First-principles data

With PBE, we obtain for Si2GeN4 [P21/m] (-1% uniaxial strain along [100]) a calculated smallest direct gap of 4.083 eV.
With r²SCAN, we obtain for SnNiMn5Ge [Amm2] (-1% uniaxial strain along [001]) a magnetic moment of 1.90 μB/atom.